HSE06+D3 run on monoclinic sodium nickel oxide finished: computed band gap = 2.08 eV
DFT-r2SCAN run on sodium lanthanum oxide (R-3m, rhombohedral) finished: volume = 20.1 Å³ per atom
DFT-r2SCAN run on TaMgLaSrO6 (C2/m, monoclinic) finished: magnetic moment = 0.00 μB per atom
DFT-r2SCAN run on HgAg2SI2 (C222_1, orthorhombic) finished: density = 6.22 g/cm³, energy above competing phases = 23 meV/atom, cohesive energy = 2.22 eV/atom; vs observed: HgAg2SI2 (orthorhombic): density 6.35 g/cm³ (X-ray density)
HSEsol run on ScZn3RbS5 (R3m, rhombohedral) finished: magnetic moment = 0.00 μB per atom
LAK run on SiAsH (R-3, rhombohedral) finished: computed excess of the least direct gap over the band gap in LAK = 0.31 eV
DFT-r2SCAN run on Cu14Pt3Y2 (R32, rhombohedral) finished: formation energy = -0.29 eV per atom
r2SCAN+rVV10 run on HSi2O3Cl (R3, rhombohedral) finished: volume = 16.8 Å³ per atom
r2SCAN+rVV10 run on TlRbS (Pnma, orthorhombic) finished: volume = 32.3 Å³ per atom
DFT-PBE run on Be3Ti (R-3m, rhombohedral) finished: magnetic moment = 0.18 μB per atom
DFT-r2SCAN run on PdYSb2 (P4/nmm, tetragonal), treated as non-magnetic finished: density = 7.74 g/cm³, cohesive energy = 4.20 eV/atom, states at Fermi level = 0.54 per eV per atom
r2SCAN+rVV10 run on ordered Mg1.5Zn1.5As2 (P3m1, trigonal) finished: magnetic moment = 0.00 μB per atom